We ran r²SCAN+rVV10 on Ge₃Ni₂O₈ (space group C2/m) and found that its largest single-site spin moment (m_max) is 1.680 Bohr magnetons. When a neutral vacant platinum site (VPt) (4-fold site) in Ca₂Pt₃RhSi₄ (space group P-4m2) (supercell size: 40 atoms, reference: pure elements) is calculated with r²SCAN+SOC (remark: doubtful: it includes the strain energy of another functional's geometry), the formation energy E_f is 2.97 eV. We ran PBEsol on FePdTe₄ (space group P2/m) and found that its density of electronic states g(E) within roughly 0.4 eV on either side of the Fermi level is 0.718 states/eV per atom, its spin polarization near the Fermi level is -25.51 % and its largest single-site spin moment (m_max) is 0.618 Bohr magnetons. When Bi₂La₄Sb₂ScZr₃ (space group C2) is calculated with HSEsol, the volume is 28.0 Å3/atom. We ran HSE06 on AgTi₁₂Zn₃ (space group P4/mmm) and found that its density of electronic states g(E) within roughly 0.4 eV on either side of the Fermi level is 0.890 states/eV per atom. When F₄Ir (space group Fdd2) is calculated with OFR2, the density of electronic states g(E) within roughly 0.2 eV on either side of the Fermi level is 0.633 states/eV per atom, the spin polarization near the Fermi level is -94.26 % and the largest single-site spin moment (m_max) is 0.652 Bohr magnetons. We ran r²SCAN on a neutral W-on-Mo antisite in Nb2W2MoC5 (space group P3m1) (40-atom cell) and found that its density of electronic states g(E) within roughly 0.4 eV on either side of the Fermi level is 0.406 states/eV per atom. When Ca₃N₆W₂ (space group I4/mmm) is calculated with PBEsol, the minimum optical phonon frequency ω_min at the Γ point (imaginary modes negative) is 70.00 cm⁻¹. We ran r²SCAN on the RhRuTe₄ (001) surface (space group P2₁/c) (12.8-Å-thick slab) and found that its E_vac − E_F is 4.55 eV. When a neutral vacant calcium site (VCa) in AlCaOY₂ (space group P4/mmm) (supercell size: 30 atoms, reference: pure elements) is calculated with PBEsol, the formation energy E_f is 1.05 eV. We ran r²SCAN+D3(BJ)-ATM on a neutral Cu-on-Li antisite in Li2Cu2TeO6 (space group C2/m) (33-atom cell, from the pure elements) (remark: doubtful: it includes the strain energy of another functional's geometry) and found that its formation energy E_f is 3.59 eV. We ran PBEsol on F substituting for C in HfZrCS (space group P-6m2) (1 in 8) and found that its density of electronic states g(E) within roughly 0.4 eV on either side of the Fermi level is 0.306 states/eV per atom. We ran r²SCAN on substitutional zinc on the cadmium site (ZnCd) in CdH₂O₂ (space group Cm) (1 out of 6) and found that its unit cell dimension a is 6.490 Å, its lattice parameter b is 10.13 Å, its unit-cell edge length c is 3.380 Å, its average distance from the dopant site to its 6 nearest neighbors is 2.159 Å and its volume change per atom is -3.507 %. We ran LDA on the N₆ScY₂Zr₃ (010) surface (space group C2/m) (14.7-Å-thick slab) and found that its density of electronic states g(E) within roughly 0.2 eV on either side of the Fermi level is 0.392 states/eV per atom. When a neutral Se vacancy (site 2 of 6) in Na2In2GeSe6 (space group Cc) (44-atom cell, from the pure elements) is calculated with SevenNet-0 (machine-learned potential), the formation energy E_f is 1.10 eV. We ran LDA on the ordered Al₀.₅Ga₀.₅N (11-20) surface (space group P3m1) (6.3-Å-thick slab) and found that its ionization potential (IP) is 6.13 eV. We ran PET-OMat-S+D3(BJ) (machine-learned potential) on a neutral vacant rubidium site (VRb) in CdPbRb₂ (space group Cmcm) (supercell size: 32 atoms, reference: pure elements) and found that its formation energy E_f is 0.94 eV. When a neutral Pt vacancy in CaLa2Pt2 (space group P4/mbm) (30-atom cell, from the pure elements) is calculated with r²SCAN, the formation energy E_f is 2.66 eV. When a neutral Sr vacancy in Sr2Ag3Zn4Sn (space group P-4m2) (30-atom cell, from the pure elements) is calculated with r²SCAN, the formation energy E_f is 2.95 eV. When the (100) surface of NiAl2 (space group I4/mmm) (4.0 Å film) is calculated with r²SCAN, the density of electronic states g(E) within roughly 0.2 eV on either side of the Fermi level is 0.559 states/eV per atom. When the Ag₈Sn (001) surface (space group I4/mmm) (8.1-Å-thick slab) is calculated with r²SCAN+SOC (remark: doubtful: it includes the strain energy of another functional's geometry), the surface formation energy is 0.92 J/m². When substitutional titanium on the vanadium site (Ti_V) (site 1 of 3) in Rh₄RuV₃ (space group Amm2) (1 out of 12) is calculated with r²SCAN (remark: doubtful: the cells may be in different spin or electronic states, so their differences needn't come from the stated change), the unit cell dimension a is 4.290 Å, the lattice parameter b is 5.425 Å, the unit-cell edge length c is 9.340 Å, the average distance from the dopant site to its 12 nearest neighbors is 2.696 Å and the volume change per atom is 1.201 %. We ran HSE06 on the CMo₂ (010) surface (space group Pnnm) (13.0-Å-thick slab) and found that its E_vac − E_F is 3.64 eV. In experiments on CMo2 (phase not stated), the work function is 4.74 eV. We ran MS-B86bl on a (110) thin film of Ni₄Pd (around 8 Å thick, {210} surface in the parent cubic setting, substitutional Pt on the outermost Ni sites) and found that its E_vac − E_F is 4.80 eV. When substitutional niobium on the silicon site (NbSi) (site 2 of 5) in 15R-CSi (space group R3m) (1 out of 20) is calculated with PBEsol (remark: doubtful: two programs disagree under PBEsol), the substitution energy E_sub is 3.41 eV. When the AgPtY₂ (110) surface (space group P4/mmm) (9.9-Å-thick slab) is calculated with r²SCAN, the average nearest-neighbor distance is 2.898 Å, the slab thickness between the outermost nuclei is 7.605 Å and the minimum atomic pair distance r_min is 2.831 Å. We ran r²SCAN on the Nb₃Ta₂Zr (110) surface (space group P4/mmm) (7.0-Å-thick slab) and found that its average nearest-neighbor distance is 2.784 Å, its slab thickness between the outermost nuclei is 4.719 Å and its minimum atomic pair distance r_min is 2.720 Å. We ran r²SCAN on a (010) film of Ni5Si (about 11 Å thick, with Pt for the outermost Ni) (remark: doubtful) and found that its E_vac − E_F is 5.17 eV. We ran r²SCAN+rVV10 on a neutral vacant selenium site (VSe) (site 7 of 7) in HfS₃Se₇Sn₄ (space group P3m1) (supercell size: 45 atoms, reference: pure elements) and found that its formation energy E_f is 1.57 eV. When the Mo₃Nb₂Ti (110) surface (space group P4/mmm) (4.5-Å-thick slab) is calculated with HSE06, the E_vac − E_F is 4.50 eV. When a (110) film of Hf2Au3 (about 7 Å thick) is calculated with HSE06, the E_vac − E_F is 4.42 eV. We ran HSE06 on B₃FeRu₂ (space group R32) and found that its density of electronic states g(E) within roughly 0.4 eV on either side of the Fermi level is 0.243 states/eV per atom, its shear modulus (VRH average) is 203.1 GPa, its E_Hill is 506.3 GPa, its highest Γ-point phonon frequency of the simulation cell is 669.0 cm⁻¹, its mixing enthalpy with respect to P-6m2 RuB and P-6m2 FeB is 45.97 meV atom⁻¹ and its isotropic Poisson ratio (VRH) is 0.247.